TaRu$_2$Ti (Fm-3m) by DFT-LDA → density of states N(E) averaged over approximately E$_F$ ± 0.2 eV 0.946 states/eV per atom, mean carrier speed at the Fermi energy 3.403 10⁵ m/s
TaNi$_2$In (Fm-3m) by HSE → density of states N(E) averaged over approximately E$_F$ ± 0.2 eV 0.353 states/eV per atom, mean carrier speed at the Fermi energy 5.610 10⁵ m/s